DFT results

Compound; Symmetry; Functional; Reuss bulk modulus at 300 K by PBEsol [GPa]
NaZr3TiN5; C2/m; PBEsol, Reuss's bound at 300 K; 222.2
CaAu2Si2; I4/mmm; PBEsol, Reuss's bound at 300 K; 98